Compound, System, Theory, Remark, Result
a-InGaZnO₄ (cooling rate 270 K/ps), "Zn atom (bonded to 4 O; 2.78 Å from the defect) at interstitial H (charge +1; as a hydroxyl; nearest metals In at 2.7 Å, Zn at 2.8 Å, In at 2.8 Å, In at 3.1 Å and In at 3.1 Å)", r2SCAN, such values missed their lab check; a learned potential made the glass; includes a lasting rearrangement of the glass, ⁶⁷Zn quadrupole coupling constant (C_Q) 24.9 MHz; asymmetry ηQ of the quadrupole coupling tensor 0.73
a-SiO₂ (4.1 Si-CH₃/nm²), "etch step (*O)3Si(CH3) + HF(g) + NH3(g) → (*O)2SiF(CH3) + *OH + NH3(g) (HF breaking the Si-O back bond, with NH3 as the proton's relay), at the Si atom initially coordinated to three O at 1.61, 1.64 and 1.66 Å and one C at 1.84 Å, breaking the 1.66 Å bond, 1.45 nm² supercell", r²SCAN+rVV10, not checked against measurements; one patch of a glass that a learned potential made; one site of one small amorphous model, total adsorption energy of the two co-adsorbed reactants (negative for exothermic adsorption) -1.23 eV; ΔEr for the most favorable site identified (isolated reactants → isolated products) -1.87 eV